First-principles data

According to HSE06, V_O with 2 added H near the a-Al₂O₃/a-InGa₃Zn₂O₈ interface (1.2 Å into the amorphous Al2O3 from interface 1) (remark: one site in one model; the glass itself may hold the carrier; the passivant doesn't stay bonded at the defect; includes a wider rearrangement of the stack; its depth differs with its charge; this method missed its lab check) has a thermodynamic charge-state transition energy (+4/+2) measured from the valence band top of amorphous InGa₃Zn₂O₈ of 2.58 eV.

At the TASK level, V_O defect in the interface region of a-HfO₂ on a-InGa₃Zn₂O₈ (4.1 Å into the amorphous InGa3Zn2O8 from interface 1, at a site bonded to 1 Ga + 2 In) (remark: one site in one model; the glass itself may hold the carrier; a nearby site is lower; a lower structure may be missing; the same calculation in HSE06 missed its lab check) shows a thermodynamic charge-state transition energy (+2/0) measured from the valence band top of amorphous InGa₃Zn₂O₈ of 2.24 eV.